{"compound": "monoclinic C8H9BrN2O", "space_group": "#4", "method": "r²SCAN+rVV10", "hole eff. mass (b direction) [m₀]": 1.3, "hole effective mass at 3° from the a axis [m₀]": 25}
{"compound": "orthorhombic YAg2", "space_group": "#74", "method": "r²SCAN", "spectral extent of optical hyperbolicity [eV]": 0.00, "absorptive part ε2 of the interband dielectric function averaged from 800 to 2500 nm": 44}
{"compound": "orthorhombic Y3InS6", "space_group": "#58", "method": "r²SCAN", "hole eff. mass (b direction) [m₀]": 1.1, "effective mass of holes in the c direction [m₀]": 1.4, "hole effective mass along the a axis [m₀]": 1.8}
{"compound": "monoclinic TiPd2Au2", "space_group": "#11", "method": "r²SCAN", "ε″ (interband, 3 eV)": 19, "ε″ (interband, 5 eV)": 5.9}
{"compound": "orthorhombic NiPd6Au2", "space_group": "#69", "method": "r²SCAN", "volume per atom [Å³ per atom]": 15.2}
{"compound": "SrCa2WO6", "space_group": "R3", "method": "r²SCAN", "electron effective mass in the ab plane [m₀]": 12, "electron mass parallel to the c-axis [m₀]": 4.0}
{"compound": "tetragonal Sr2RhPd4Sb3", "space_group": "#115", "method": "r²SCAN", "spectral extent of optical hyperbolicity [eV]": 0.00, "absorptive part ε2 of the interband dielectric function averaged from 800 to 2500 nm": 28}
{"compound": "rhombohedral Cs2Cu2PuO6", "space_group": "#166", "method": "r²SCAN", "ΔHf [eV per atom]": -1.73}